formula; symmetry; case; method; remark; result
reaction Ni(tmeda)Cl2* → Ni(CH3N(CH2)CH2CH2N(CH3)CH3)Cl2* + H* on Ni/Si-terminated NiSi(111) precovered with 2.6 N(CH3)2 per nm²; -; 1.54 nm² cell, tmeda: tetramethylethylenediamine; harmonic transition-state theory on optB88-vdW//rev-vdW-DF2; "the same calculation in rev-vdW-DF2 missed its lab check on clean surfaces' barriers; the barrier may be too low, as DFT didn't follow the whole path; may be too fast, as any rise to the separated fragments isn't counted"; log10 of the reactive sticking coefficient at 300 °C, neglecting site blocking by the layer -4.6
interstitial Ni in porous organosilicate glass (SiCOH) (methyl:Si ratio 2:3); -; ground-state site in each structural model, averaged over models; PBEsol on r²SCAN geometries; "not checked against measurements; the glass is a bond-switching model"; "(2+/+) thermodynamic transition level above the valence band edge 0.38 eV; (+/0) thermodynamic transition level above the valence band edge 2.60 eV"
tetragonal P4mm PbZr0.5Ti0.5O3(001) slab between two TiC(001) contacts held at the same potential; -; 16 cation planes thick, ending in (Zr,Ti)O2 below and PbO above, ordered alloy, rock-salt TiC strained to fit the film, abrupt single-domain model, polarized toward the top interface; RPBE on r²SCAN+rVV10 geometries; "not checked against measurements; the electrode is strained by up to 7.7%; carriers spilled into the film in r2SCAN+rVV10, so barriers and fields reflect a pinned band edge, not the interface"; out-of-plane internal field E_int in the film (positive if parallel to the polarization) -3.3 MV/cm
clean Ir(100) surface after uptake of 0.9 F atoms/nm²; -; 1.18 nm^2 surface supercell; r²SCAN+rVV10; -; "mean Bader charge per added fluorine atom bonded to 2 Ir -0.61 e; mean F-Ir bond distance for added F coordinated to 2 Ir 2.104 Å"
isolated Pt(ads) at step B (triangular microfacet) of Zr(0001); -; -; r²SCAN+rVV10; the slab's magnetism may be an artefact; energy at the lower step edge relative to the terrace -0.466 eV
BN; F-43m; Si on B's site next to a vacancy of N, charge -1, spin 1/2, about C1 symmetry, nucleus: Si with 3 N at 1.89 to 1.97 Å and 3 B at 2.00 to 2.14 Å, part of the defect, 2.14 Å from the atom with the most spin; DD-PBE0 on HSE06 geometries; the isotropic part lacks core polarization; "²⁹Si a_iso 41.6 MHz; b(²⁹Si) (A∥ = a + 2b) -30.4 MHz"
cassiterite (SnO2); -; complex formed by a substitutional F impurity at the O site and a substitutional N impurity at the O site, charge +1, spin 1/2, about C2v symmetry, nucleus: O with 3 Sn at 2.05 to 2.09 Å, 2.9 Å from the atom with the most spin, mean of 4 alike; hybrid DFT (HSE06); -; "¹⁷O A_iso -2.26 MHz; anisotropic ¹⁷O hyperfine coupling constant b (A∥ = a + 2b) -2.79 MHz; ¹⁷O quadrupolar coupling constant CQ 6.59 MHz; EFG asymmetry parameter η 0.24; atomic spin population (Voronoi partitioning) 0.013 electrons; p contribution to the site's PAW-sphere spin magnetisation 0.011 electrons"
missing O atom near the interface of a HfSiO4 film on Si(001); -; HfSiO4 on the top face of Si(001), site bonded to 2 Hf plus 1 Si in the amorphous HfSiO4, 7.1 Å from interface 1; HISS; "one site in one model; a nearby site is lower; a lower state of another sort isn't counted; not converged with the cell's size; a lower structure may be missing; the same calculation in HSE06 missed its lab check"; ε(+2/0) − E_VBM, Si 1.25 eV
second intermediate in the aqueous cleavage of the Si-Ge bond of Si(OH)2-Ge on an edge of a ten-atom cage cut from silicon and capped with H, as on a (100) face, with Si elsewhere (a cluster model of SiGe) by HF2⁻; -; "3 further explicit waters, etchant at 1 mol/L, associative path; at this point: with the bond broken and a new group on the center"; B3LYP-D4/C-PCM; -; "silicon–germanium separation along the bond to the leaving group 4.164 Å; length of the new Si-F bond 1.625 Å; ∠(new ligand–central atom–leaving group) 146 °"
unsupported 5-cation-layer HfO2 (101) slab cleaved from the tetragonal P42/nmc phase; -; indices for (a, b, c) = (3.6, 3.6, 5.2) Å, 5 H2O(ads) per 45 Å² on each side; PBEsol on r²SCAN+rVV10 geometries; "the same calculation in r2SCAN+rVV10 missed its lab check; the bare film is only metastable; it may have no barrier to the lower form; only metastable"; E_ads per H2O on the clean slab (negative if exothermic) -1.043 eV
thermal ALD of MoSi2 on Si-terminated hexagonal MoSi2(10-11) from Mo((CH3)3CN)2(N(CH3)2)2, then SiH2I2; -; doses: 10 Pa for 2 s then 100 Pa for 10 s, with 5 s purges; a mean-field microkinetic model on RPBE//rev-vdW-DF2 (worse than guessing on published processes); "this model missed its lab check; growth from the precursor alone may be false; the model has no sink for the precursor's carbon, so any that stays limits growth; saturation is unsure, as dense layers rebuild the surface; no growth of MoSi2; that may be false, as this functional puts deposition too far uphill"; "net Mo GPC at 100 °C 0.00 atoms/nm²; net Si GPC at 100 °C 0.00 atoms/nm²; net Mo GPC at 200 °C 0.00 atoms/nm²; net Si GPC at 200 °C 0.00 atoms/nm²; net Mo GPC at 300 °C 0.00 atoms/nm²; net Si GPC at 300 °C 0.00 atoms/nm²"
single Mn adatom on bare CoSi2(111), ending in a Si-Co-Si trilayer; -; -; rev-vdW-DF2; the same calculation in r2SCAN+rVV10 missed its lab check on barriers; hopping diffusion barrier E_hop along the lowest-barrier direction 1.273 eV